First-principles data

We ran GGA-PBEsol on CdSnAsSb (R3m) (+4.5% [0001] uniaxial strain) (remark: without LO-TO splitting) and found that its ω_max(Γ) is 211 cm^-1.
We ran r2SCAN meta-GGA on NbMoAs2 (P3m1) and found that its enthalpy of formation is -0.49 eV/atom.